InSc₂GaN₄ (I4̄m2, tetragonal) by DFT (PBE) -> lattice constant a 4.576 Å, lattice constant c 8.857 Å, density 5.918 g/cm³, mean distance to the nearest neighbour 2.185 Å, shortest distance from In to its first shell of neighbours 2.264 Å, longest distance from In to its first shell of neighbours 2.289 Å
MnPtTe₂ (Pmma, orthorhombic), under uniaxial strain of +1% in the [100] direction by PET-OMat-S (machine-learned potential) -> volume 22.2 Å³/atom